Calculated properties

compound	space group	case	functional	result
Al2As4In3Sb	P1	In-site Ge (GeIn) (site 1 of 3), 1 out of 9	r2SCAN	cell length a 4.249 Å; b lattice parameter 6.031 Å; length of lattice vector c 11.26 Å; average nearest-neighbor distance at the 4-coordinate dopant site 2.545 Å; relative change in mean atomic volume -0.303 %
Al2Ga2NP3	C2	-	PBE	cell length a 11.63 Å; b lattice parameter 5.251 Å; length of lattice vector c 5.261 Å
O6Sr2TaTi	P4/mmm	-	r2SCAN	cell length a 3.983 Å; length of lattice vector c 7.975 Å
LiPd2Sn	Fm-3m	Li-site Zn (ZnLi), 1 out of 8	r2SCAN	cell length a 6.303 Å; average nearest-neighbor distance at the 8-coordinate dopant site 2.675 Å; relative change in mean atomic volume 0.444 %